compound, system, method, remark, result
"Mg+Ta co-substituted HfO2 with the tetragonal P42/nmc structure (cation-site fractions: 6.25% Mg, 12.5% Ta)", "stress-free, Hf26Ta4Mg2O64 SQS supercell, one configuration", DFT-r2SCAN, "the same calculation in r2SCAN+rVV10 missed its lab check; the tetragonal cell is distorted, and is tetragonal only on average", energy relative to the polar orthorhombic Pca2_1 phase 55.7 meV per formula unit
cubic yttrium oxide, "N-Ge pair (NO–GeY), charge +1, spin 1/2, on the Y site with 6 O at a mean 2.28 Å, about C1 symmetry, nucleus: O with 3 Y at 2.18 to 2.22 Å, 2.75 Å from the atom with the most spin", DFT-HSE06, -, oxygen-17 hyperfine interaction tensor eigenvalue closest to zero -6.29 MHz; ¹⁷O A-tensor eigenvalue of intermediate magnitude -6.38 MHz; ¹⁷O principal hyperfine coupling constant (largest in magnitude) -43.2 MHz; core spin-polarisation contribution to A_iso(¹⁷O) 10.4 MHz
bare anatase TiO2(101), "ordered monolayer of the carboxylic acid C9H18O2 (R-COOH → RCOO* + H*, R = octyl, H* on a surface anion), 5.17 molecules per nm², 2 per cell", rev-vdW-DF2, this kind of calculation missed its lab check; such changes were mostly too negative, Φ_coated − Φ_uncoated (step in E_vac at zero band bending) -0.84 eV
the reaction CH3CH2I* → C2H5* + I* on Ru(0001) precovered with 5.9 Cl per nm², 1.02 nm² cell, r²SCAN+rVV10//rev-vdW-DF2, not checked against measurements, reaction energy with each species adsorbed separately -0.94 eV